Computed values

- NiSeS [P2_13]: r2SCAN degree of spin polarisation of a current flowing in the best direction 0.0 %, maximum altermagnetic spin splitting 0.00 eV, average altermagnetic spin splitting 0.000 eV, energy of the lowest non-altermagnetic order relative to the lowest altermagnetic order -6.1 meV per magnetic atom
- CuFeCl4 [P-42c]: r2SCAN magnetization M 0.0 μB/atom
- BaLaMnMoO6 [R3]: r2SCAN+U theoretical direct band gap 1.44 eV
- Si8SbAs [R3m]: r2SCAN+rVV10 volume per atom 22 Å3/atom
- CsAuI2Cl [C2/m]: PBE formation energy -0.9 eV/atom
- NiPdCu2 [P4/mmm]: r2SCAN magnetization M 0.0 μB/atom
- Ba7O2(O2)5 [I4/mmm]: HSE06 theoretical direct band gap 3.16 eV
- WIrB6 [P3m1], NM calculation: r2SCAN formation energy -0.1 eV/atom
- KMn4AsSe3 [I4mm]: r2SCAN+rVV10 volumetric mass density 4.53 g/cm3, cohesive energy 3.72 eV/atom, N(EF) 0.144 per eV per atom
- ErPdSn2 [Cmcm]: PBE (remark: 4f levels left out) theoretical band gap 0.0 eV
- Cs2AgF5 [C2/m]: HSE06 theoretical band gap 2.8 eV
- AgAuBr4 [P-1]: HSEsol formation energy -0.3 eV/atom
- TlInBr2 [R-3m]: r2SCAN+rVV10 volume per atom 36 Å3/atom
- RhTe4 [P2_1/c]: r2SCAN+rVV10 dissimilarity of the filled rhodium d states to those of copper 0.26 eV
- Lu2Os3Be [P6_3/mmc]: r2SCAN volumetric mass density 15.69 g/cm3, formation energy with respect to competing phases 30 meV atom⁻¹, cohesive energy 6.48 eV/atom, N(EF) 0.65 per eV per atom
- TlCdF3 [R3m]: HSE06 theoretical direct band gap 5.41 eV